Calculated properties

monoclinic ordered SnS₀.₂₅Se₁.₇₅ in Cm, no. 8 was studied in DFT-LDA (remark: doubtful), where its me* equals 0.32 m₀.

Within r²SCAN, orthorhombic lanthanum bismuth indium oxide LaBiIn₂O₆ in Pmn2₁, no. 31 is found to have a me* of 0.97 m₀.